When the recoil ejection of Si2HCl3 from the surface of (100) silicon substrate, originally bare with buckled dimers in a p(2×2) pattern, that has taken up 6.8 × 10¹⁴ HCl/cm² (kick along the outward normal to the group Si2HCl3 as a whole, which has 2 Si-Si bonds to the surface and whose Si lies 3.16 Å below the highest atom, 1.18 nm² cell at 0 K, one trajectory after a recoil of 23.22 eV) is calculated with r²SCAN molecular dynamics, the E_k of Si₂HCl₃ normal to the surface (t = 9.87 fs) is 22.37 eV, the E_k of Si₂HCl₃ normal to the surface (t = 20.24 fs) is 20.62 eV, the E_k of Si₂HCl₃ normal to the surface (t = 30.69 fs) is 18.83 eV, the E_k of Si₂HCl₃ normal to the surface (t = 41.23 fs) is 17.32 eV, the E_k of Si₂HCl₃ normal to the surface (t = 51.91 fs) is 16.39 eV and the E_k of Si₂HCl₃ normal to the surface (t = 64.59 fs) is 15.81 eV.